Compound & Space group & Case & Method & Remark & Result \\
\hline
Cd$_{2}$ZnS$_{3}$ & Imm2 & substitutional Li impurity at the Cd site & r²SCAN with HSE06 band edges & - & ε(+/0) − E$_{v}$ 0.06 eV; E$_{c}$ − ε(+/0) 2.30 eV; ε(0/-) − E$_{v}$ 0.26 eV; E$_{c}$ − ε(0/-) 2.10 eV \\
C$_{17}$H$_{16}$N$_{2}$ & P-1 & substitutional O impurity at the N site, lattice site 2i, frac. coords [0.17, 0.87, 0.19] & HSE06 hybrid DFT & - & ε(+/0) − E$_{v}$ 0.95 eV; E$_{c}$ − ε(+/0) 2.63 eV; ε(0/-) − E$_{v}$ 3.47 eV; E$_{c}$ − ε(0/-) 0.11 eV \\
GeS2 & P42/nmc & Ge vacancy & r²SCAN+rVV10 with HSE06 band edges & - & ε(+/0) − E$_{v}$ 0.40 eV; E$_{c}$ − ε(+/0) 1.86 eV; ε(0/-) − E$_{v}$ 1.41 eV; E$_{c}$ − ε(0/-) 0.86 eV; ε(-/2-) − E$_{v}$ 1.55 eV; E$_{c}$ − ε(-/2-) 0.71 eV \\
A-type Y$_{2}$O$_{3}$ & P-3m1 & substitutional C impurity at the O site, 1a position with (x, y, z) = (0, 0, 0) & HSE06 hybrid DFT & further charges may be stable & ε(4+/3+) − E$_{v}$ 2.58 eV; E$_{c}$ − ε(4+/3+) 3.16 eV; ε(3+/2+) − E$_{v}$ 2.64 eV; E$_{c}$ − ε(3+/2+) 3.11 eV; ε(2+/+) − E$_{v}$ 2.70 eV; E$_{c}$ − ε(2+/+) 3.04 eV \\
NaCl-type BaTe & - & substitutional Sb impurity at the Te site & HSE06 hybrid DFT & - & ε(3+/+) − E$_{v}$ 0.13 eV; E$_{c}$ − ε(3+/+) 2.17 eV; ε(+/0) − E$_{v}$ 0.32 eV; E$_{c}$ − ε(+/0) 1.98 eV; ε(0/-) − E$_{v}$ 1.00 eV; E$_{c}$ − ε(0/-) 1.30 eV \\
4H-SiC & P6$_{3}$mc & substitutional Ti impurity at the Si site neighboring a substitutional F impurity at the C site & HSE06 hybrid DFT & - & ε(3+/+) − E$_{v}$ 1.04 eV; E$_{c}$ − ε(3+/+) 2.10 eV; ε(+/0) − E$_{v}$ 1.95 eV; E$_{c}$ − ε(+/0) 1.19 eV; ε(0/-) − E$_{v}$ 2.53 eV; E$_{c}$ − ε(0/-) 0.61 eV \\
monoclinic GaTe & C2/m & F on Te's site, site 4i at 0.04 0 0.33 & DD-RSH-CAM & - & ε(+/-) − E$_{v}$ 0.85 eV; E$_{c}$ − ε(+/-) 1.03 eV; ε(-/3-) − E$_{v}$ 1.78 eV; E$_{c}$ − ε(-/3-) 0.10 eV \\
orthorhombic As$_{2}$O$_{5}$ & - & substitutional Si impurity at the As site, 4a position with (x, y, z) = (0.12, 0.03, 0.28) & r²SCAN with HSE06 band edges & further charges may be stable & ε(0/-) − E$_{v}$ 1.28 eV; E$_{c}$ − ε(0/-) 2.49 eV \\
theta-Al$_{2}$O$_{3}$ & C2/m & substitutional N impurity at the O site neighboring a substitutional Mg impurity at the Al site & HSE06 hybrid DFT & - & ε(2+/+) − E$_{v}$ 0.69 eV; E$_{c}$ − ε(2+/+) 5.88 eV; ε(+/0) − E$_{v}$ 1.53 eV; E$_{c}$ − ε(+/0) 5.04 eV; ε(0/-) − E$_{v}$ 1.92 eV; E$_{c}$ − ε(0/-) 4.65 eV \\
beta-Si$_{3}$N$_{4}$ & - & N vacancy defect neighboring a substitutional C impurity at the N site & PBE0 & - & ε(2+/0) − E$_{v}$ 1.49 eV; ε(0/-) − E$_{v}$ 3.91 eV; ε(-/2-) − E$_{v}$ 4.14 eV; ε(2-/3-) − E$_{v}$ 6.01 eV \\
B1 AlN & - & interstitial N & r²SCAN with HSE06 band edges & - & ε(2+/+) − E$_{v}$ 0.19 eV; E$_{c}$ − ε(2+/+) 5.87 eV; ε(0/-) − E$_{v}$ 2.24 eV; E$_{c}$ − ε(0/-) 3.82 eV \\
Mg$_{4}$ZrN$_{4}$ & P-1 & substitutional Al impurity at the Zr site & HSE06 hybrid DFT & - & ε(0/-) − E$_{v}$ 0.68 eV; E$_{c}$ − ε(0/-) 1.73 eV \\
Cu$_{2}$Ga$_{2}$Te$_{3}$S & C2 & Te vacancy defect, 2a position with (x, y, z) = (0, 0.73, 0) & r²SCAN+rVV10 with HSE06 band edges & further charges may be stable & ε(2+/0) − E$_{v}$ 0.12 eV; E$_{c}$ − ε(2+/0) 1.36 eV \\
Al$_{2}$SiO$_{5}$ & Pnnm & O vacancy defect, 4g (0.08, 0.14, 0) & r²SCAN with HSE06 band edges & further charges may be stable & ε(2+/0) − E$_{v}$ 3.39 eV; E$_{c}$ − ε(2+/0) 3.43 eV \\
Cu2SiSe3 & Cc & Cu on Si's site & DD-RSH-CAM & further charges may be stable & ε(-/2-) − E$_{v}$ 0.87 eV; E$_{c}$ − ε(-/2-) 0.92 eV \\
Cu$_{2}$GeSe$_{3}$ & Cc & interstitial Cu & r²SCAN with HSE06 band edges & - & ε(+/0) − E$_{v}$ 0.45 eV; E$_{c}$ − ε(+/0) 0.01 eV \\
La$_{2}$SiO$_{5}$ & C2/c & H interstitial & HSE06 hybrid DFT & - & ε(+/-) − E$_{v}$ 4.12 eV; E$_{c}$ − ε(+/-) 2.16 eV \\
Cu8SiSe6 & Pmn21 & P on Si's site & r²SCAN with HSE06 band edges & By its imaginary polar vibration the perfect crystal would distort at 0 K, and these numbers are for the undistorted form & ε(+/-) − E$_{v}$ 0.96 eV; E$_{c}$ − ε(+/-) 0.33 eV \\
Ga$_{7}$BN$_{8}$ & Cm & N vacancy defect, crystallographic site 4b, atomic coordinates (0.08, 0.28, 0.53) & r²SCAN with HSE06 band edges & further charges may be stable & ε(2+/+) − E$_{v}$ 0.28 eV; E$_{c}$ − ε(2+/+) 3.12 eV \\
SrCaSn & Pnma & substitutional Li impurity at the Ca site & HSE06 hybrid DFT & - & ε(0/-) − E$_{v}$ 0.01 eV; E$_{c}$ − ε(0/-) 0.66 eV \\
MgHfMoO$_{6}$ & P4$_{2}$nm & Hf vacancy defect & r²SCAN with HSE06 band edges & further charges may be stable & ε(+/4-) − E$_{v}$ 1.10 eV; E$_{c}$ − ε(+/4-) 1.97 eV \\
KC$_{3}$O$_{4}$N$_{3}$ & C2/m & N vacancy defect, 8j site at (0.11, 0.26, 0.79) & r²SCAN with HSE06 band edges & - & ε(0/-) − E$_{v}$ 1.26 eV; E$_{c}$ − ε(0/-) 0.35 eV \\
Zr2Pt2GaSb & I-42d & N on Sb's site & DD-RSH-CAM & - & ε(0/-) − E$_{v}$ 0.70 eV; E$_{c}$ − ε(0/-) 0.52 eV; ε(-/2-) − E$_{v}$ 0.98 eV; E$_{c}$ − ε(-/2-) 0.24 eV; ε(2-/3-) − E$_{v}$ 1.06 eV; E$_{c}$ − ε(2-/3-) 0.16 eV \\
SrCaMgSbAs & Cmc21 & As vacancy & r²SCAN+rVV10 with HSE06 band edges & - & ε(2+/+) − E$_{v}$ 0.19 eV; E$_{c}$ − ε(2+/+) 1.37 eV; ε(+/0) − E$_{v}$ 1.21 eV; E$_{c}$ − ε(+/0) 0.35 eV \\